Cd2SnSiAs4 (I-4) was studied in r2SCAN with spin-orbit coupling, where its r2SCAN spin splitting at the conduction band minimum equals 0.000 meV, its fraction of the valence-band-edge spin texture along a single axis (r2SCAN) equals 50 %, its valence-band-edge spin splitting calculated with r²SCAN equals 2 meV, its r²SCAN valence-band split-off gap Δso equals 0.302 eV and its CBM Rashba splitting parameter calculated with r²SCAN equals 0.03 eV Å. Within r2SCAN with spin-orbit coupling, Bi2 Li3 Y1 (Pmn21) is found to have a r2SCAN spin splitting at the conduction band minimum of 10 meV, a fraction of the valence-band-edge spin texture along a single axis (r2SCAN) of 97 %, a valence-band-edge spin splitting calculated with r²SCAN of 5 meV, a r²SCAN valence-band split-off gap Δso of 1.179 eV and an αR (VBM, r2SCAN) of 0.17 eV Å. Ge1 Hg2 Li2 Se5 (C2) was studied in r2SCAN with spin-orbit coupling, where its r2SCAN spin splitting at the conduction band minimum equals 1 meV, its CBM Rashba splitting parameter calculated with r²SCAN equals 0.15 eV Å, its single-axis share of the spin texture at the conduction band minimum in r²SCAN equals 77 %, its r2SCAN overall share of conduction-band-edge spins along a single axis equals 77 % and its valley splitting energy at the top of the valence band with the r2SCAN meta-GGA equals 0.000 meV. Li3 S3 Sb1 (R3m) was studied in r2SCAN with spin-orbit coupling, where its r2SCAN spin splitting at the conduction band minimum equals 156 meV, its valence-band-edge spin splitting calculated with r²SCAN equals 24 meV and its valley splitting energy at the top of the valence band with the r2SCAN meta-GGA equals 24 meV. cubic Na3SbS4 was studied in r2SCAN with spin-orbit coupling, where its r2SCAN spin splitting at the conduction band minimum equals 0.000 meV, its valence-band-edge spin splitting calculated with r²SCAN equals 0.000 meV, its r²SCAN valence-band split-off gap Δso equals 0.044 eV, its CBM Rashba splitting parameter calculated with r²SCAN equals 0.00 eV Å and its valley splitting energy at the top of the valence band with the r2SCAN meta-GGA equals 0.000 meV. Within r2SCAN with spin-orbit coupling, Cs2 Hg1 O2 (I4/mmm) is found to have a r2SCAN spin splitting at the conduction band minimum of 0.000 meV, a valence-band-edge spin splitting calculated with r²SCAN of 0.000 meV, a coefficient of the k-linear term in the conduction-band-edge spin splitting calculated with r2SCAN of 0.00 eV Å, a linear-in-k spin-splitting parameter of the valence band edge from r²SCAN of 0.00 eV Å and a valley splitting energy at the top of the valence band with the r2SCAN meta-GGA of 0.000 meV.